{"compound": "hexagonal Mg2PtSn(0001)", "space_group": "P6_3/mmc", "system": "4.2 Å thick layer", "method": "PBEsol", "remark": "doubtful", "work function φ [eV]": 2.71}
{"compound": "tetragonal MgHf4Zn5(110)", "space_group": "P4/mmm", "system": "9.1 Å thick layer", "method": "PBEsol", "work function φ [eV]": 4.23}
{"compound": "hexagonal V2ZnN(10-10)", "space_group": "P6_3/mmc", "system": "7.4 Å thick layer", "method": "BEEF-vdW", "work function φ [eV]": 4.31}
{"compound": "orthorhombic Ti5Co6Ni(001)", "space_group": "Immm", "system": "17.8 Å thick layer", "method": "r2SCAN", "work function φ [eV]": 4.45}